Calculated properties

| formula | symmetry | lab value | functional | formation energy [eV/atom] |
|---|---|---|---|---|
| Li₅CdAg₆Sn₄ | Fmm2 | - | PET-MAD-S 1.6 (machine-learned potential) | -0.2 |
| monoclinic GaTe | C2/m | formation enthalpy -78 kJ/mol, or -0.40421 eV/atom (298 K, calorimetry) | PBE+D3(BJ) | -0.3 |
| K₅Sr₂P₃ | I4/mmm | - | PBE | -0.5 |
| hexagonal gallium nitride | - | formation enthalpy -37.7 kcal/mol (standard heat of formation extracted from N2 equilibrium pressure curve, equilibrium N2 pressure) | PET-OMAD-S (machine-learned potential) | -0.6 |